According to DFT (r2SCAN), FeRu (#123) has an imaginary part of the interband dielectric function at 0.5 eV of 81, an imaginary part of the interband dielectric function at 0.75 eV of 63, an imaginary part of the interband dielectric function at 1 eV of 55, an imaginary part of the interband dielectric function at 1.25 eV of 52, an imaginary part of the interband dielectric function at 1.5 eV of 46 and an imaginary part of the interband dielectric function at 2 eV of 35.
At the DFT (r2SCAN) level, LaCu$_{9}$Zn$_{3}$ (#12) shows an imaginary part of the interband dielectric function at 0.5 eV of 119, an imaginary part of the interband dielectric function at 0.75 eV of 79, an imaginary part of the interband dielectric function at 1 eV of 52, an imaginary part of the interband dielectric function at 1.25 eV of 31, an imaginary part of the interband dielectric function at 1.5 eV of 24 and an imaginary part of the interband dielectric function at 2 eV of 12.
According to DFT (r2SCAN), NiAgAu (#129) has an imaginary part of the interband dielectric function at 0.5 eV of 40, an imaginary part of the interband dielectric function at 0.75 eV of 32, an imaginary part of the interband dielectric function at 1 eV of 30, an imaginary part of the interband dielectric function at 1.25 eV of 26, an imaginary part of the interband dielectric function at 1.5 eV of 22 and an imaginary part of the interband dielectric function at 2 eV of 12.
At the DFT (r2SCAN) level, NiTeSe$_{3}$ (#12) shows an imaginary part of the interband dielectric function at 3 eV of 12 and an imaginary part of the interband dielectric function at 5 eV of 4.5.
According to DFT (r2SCAN), Pd2Au3Bi2 (P-1) has an imaginary part of the interband dielectric function at 3 eV of 13 and an imaginary part of the interband dielectric function at 5 eV of 6.6.
According to DFT (r2SCAN), DyAsSe (#62) has an imaginary part of the interband dielectric function at 3 eV of 6.5 and an imaginary part of the interband dielectric function at 5 eV of 10.
At the DFT (r2SCAN) level, Ir$_{2}$ZnIn (#225) shows an imaginary part of the interband dielectric function at 3 eV of 11 and an imaginary part of the interband dielectric function at 5 eV of 4.9.
At the DFT (r2SCAN) level, BaMg$_{8}$Al$_{4}$ (#139) shows an imaginary part of the interband dielectric function at 0.5 eV of 100, an imaginary part of the interband dielectric function at 0.75 eV of 78, an imaginary part of the interband dielectric function at 1 eV of 60, an imaginary part of the interband dielectric function at 1.25 eV of 49, an imaginary part of the interband dielectric function at 1.5 eV of 40 and an imaginary part of the interband dielectric function at 2 eV of 23.
At the DFT (r2SCAN) level, TiCoRhCu (#47) shows an imaginary part of the interband dielectric function at 0.5 eV of 25, an imaginary part of the interband dielectric function at 0.75 eV of 21, an imaginary part of the interband dielectric function at 1 eV of 25, an imaginary part of the interband dielectric function at 1.25 eV of 34, an imaginary part of the interband dielectric function at 1.5 eV of 42 and an imaginary part of the interband dielectric function at 2 eV of 49.
At the DFT (r2SCAN) level, TiTaRh (#12) shows an imaginary part of the interband dielectric function at 3 eV of 17 and an imaginary part of the interband dielectric function at 5 eV of 12.
At the DFT (r2SCAN) level, CaMgCu2 (Pnma) shows an imaginary part of the interband dielectric function at 0.5 eV of 122, an imaginary part of the interband dielectric function at 0.75 eV of 74, an imaginary part of the interband dielectric function at 1 eV of 54, an imaginary part of the interband dielectric function at 1.25 eV of 30, an imaginary part of the interband dielectric function at 1.5 eV of 18 and an imaginary part of the interband dielectric function at 2 eV of 8.2.
At the DFT (r2SCAN) level, SrSc$_{2}$Pt$_{9}$ (#166) shows an imaginary part of the interband dielectric function at 3 eV of 15 and an imaginary part of the interband dielectric function at 5 eV of 5.4.
At the DFT (r2SCAN) level, La$_{2}$Rh$_{3}$PtGa$_{4}$ (#115) shows an imaginary part of the interband dielectric function at 0.5 eV of 70, an imaginary part of the interband dielectric function at 0.75 eV of 64, an imaginary part of the interband dielectric function at 1 eV of 41, an imaginary part of the interband dielectric function at 1.25 eV of 26, an imaginary part of the interband dielectric function at 1.5 eV of 21 and an imaginary part of the interband dielectric function at 2 eV of 16.
At the DFT (r2SCAN) level, TiIrO4 (Cmmm) shows an imaginary part of the interband dielectric function at 3 eV of 6.1 and an imaginary part of the interband dielectric function at 5 eV of 6.1.
According to DFT (r2SCAN), SrZn2 (P6/mmm) has an imaginary part of the interband dielectric function at 3 eV of 3.6 and an imaginary part of the interband dielectric function at 5 eV of 3.2.
According to DFT (r2SCAN), Y3Mg3Rh2Al (P-62m) has an imaginary part of the interband dielectric function at 3 eV of 11 and an imaginary part of the interband dielectric function at 5 eV of 4.7.
According to DFT (r2SCAN), V$_{2}$Mn (#63) has an imaginary part of the interband dielectric function at 3 eV of 27 and an imaginary part of the interband dielectric function at 5 eV of 10.
According to DFT (r2SCAN), Y$_{3}$Co$_{2}$Pt (#123) has an imaginary part of the interband dielectric function at 0.5 eV of 16, an imaginary part of the interband dielectric function at 0.75 eV of 11, an imaginary part of the interband dielectric function at 1 eV of 9.8, an imaginary part of the interband dielectric function at 1.25 eV of 12, an imaginary part of the interband dielectric function at 1.5 eV of 19 and an imaginary part of the interband dielectric function at 2 eV of 18.
According to DFT (r2SCAN), ZrNi$_{2}$Cu (#59) has an imaginary part of the interband dielectric function at 0.5 eV of 41, an imaginary part of the interband dielectric function at 0.75 eV of 36, an imaginary part of the interband dielectric function at 1 eV of 33, an imaginary part of the interband dielectric function at 1.25 eV of 30, an imaginary part of the interband dielectric function at 1.5 eV of 27 and an imaginary part of the interband dielectric function at 2 eV of 25.
At the DFT (r2SCAN) level, HfTiAuN (#63) shows an imaginary part of the interband dielectric function at 0.5 eV of 55, an imaginary part of the interband dielectric function at 0.75 eV of 44, an imaginary part of the interband dielectric function at 1 eV of 32, an imaginary part of the interband dielectric function at 1.25 eV of 27, an imaginary part of the interband dielectric function at 1.5 eV of 26 and an imaginary part of the interband dielectric function at 2 eV of 20.
According to DFT (r2SCAN), PdIn$_{6}$Sn$_{2}$ (#38) has an imaginary part of the interband dielectric function at 0.5 eV of 159, an imaginary part of the interband dielectric function at 0.75 eV of 111, an imaginary part of the interband dielectric function at 1 eV of 82, an imaginary part of the interband dielectric function at 1.25 eV of 68, an imaginary part of the interband dielectric function at 1.5 eV of 46 and an imaginary part of the interband dielectric function at 2 eV of 23.
According to DFT (r2SCAN), TiPd$_{2}$Zn (#139) has an imaginary part of the interband dielectric function at 0.5 eV of 56, an imaginary part of the interband dielectric function at 0.75 eV of 36, an imaginary part of the interband dielectric function at 1 eV of 30, an imaginary part of the interband dielectric function at 1.25 eV of 30, an imaginary part of the interband dielectric function at 1.5 eV of 29 and an imaginary part of the interband dielectric function at 2 eV of 24.
At the DFT (r2SCAN) level, Y$_{2}$Cu$_{2}$GeSi (#187) shows an imaginary part of the interband dielectric function at 3 eV of 8.0 and an imaginary part of the interband dielectric function at 5 eV of 9.6.
According to DFT (r2SCAN), HfCoRuIn (#216) has an imaginary part of the interband dielectric function at 0.5 eV of 21, an imaginary part of the interband dielectric function at 0.75 eV of 27, an imaginary part of the interband dielectric function at 1 eV of 46, an imaginary part of the interband dielectric function at 1.25 eV of 54, an imaginary part of the interband dielectric function at 1.5 eV of 26 and an imaginary part of the interband dielectric function at 2 eV of 23.
At the DFT (r2SCAN) level, BaZrPt (#129) shows an imaginary part of the interband dielectric function at 0.5 eV of 18, an imaginary part of the interband dielectric function at 0.75 eV of 16, an imaginary part of the interband dielectric function at 1 eV of 14, an imaginary part of the interband dielectric function at 1.25 eV of 17, an imaginary part of the interband dielectric function at 1.5 eV of 22 and an imaginary part of the interband dielectric function at 2 eV of 12.
At the r2SCAN+rVV10 level, EuSnP (#129) shows an imaginary part of the interband dielectric function at 3 eV of 9.1 and an imaginary part of the interband dielectric function at 5 eV of 11.
At the DFT (r2SCAN) level, Ca$_{3}$Ga$_{4}$Ge$_{4}$ (#71) shows an imaginary part of the interband dielectric function at 0.5 eV of 62, an imaginary part of the interband dielectric function at 0.75 eV of 44, an imaginary part of the interband dielectric function at 1 eV of 44, an imaginary part of the interband dielectric function at 1.25 eV of 38, an imaginary part of the interband dielectric function at 1.5 eV of 34 and an imaginary part of the interband dielectric function at 2 eV of 28.
According to DFT (r2SCAN), Nb$_{2}$Rh$_{9}$Cu (#123) has an imaginary part of the interband dielectric function at 0.5 eV of 88, an imaginary part of the interband dielectric function at 0.75 eV of 75, an imaginary part of the interband dielectric function at 1 eV of 70, an imaginary part of the interband dielectric function at 1.25 eV of 57, an imaginary part of the interband dielectric function at 1.5 eV of 49 and an imaginary part of the interband dielectric function at 2 eV of 38.
At the r2SCAN+rVV10 level, Rb$_{3}$Ag$_{2}$PdBr$_{9}$ (#164) shows an imaginary part of the interband dielectric function at 3 eV of 0.93 and an imaginary part of the interband dielectric function at 5 eV of 1.4.
At the DFT (r2SCAN) level, PrRhGe$_{3}$ (#107) shows an imaginary part of the interband dielectric function at 3 eV of 20 and an imaginary part of the interband dielectric function at 5 eV of 9.8.
According to DFT (r2SCAN), SrAg (#62) has an imaginary part of the interband dielectric function at 3 eV of 3.5 and an imaginary part of the interband dielectric function at 5 eV of 2.5.
At the DFT (r2SCAN) level, TiFe$_{5}$ (#65) shows an imaginary part of the interband dielectric function at 3 eV of 18 and an imaginary part of the interband dielectric function at 5 eV of 6.9.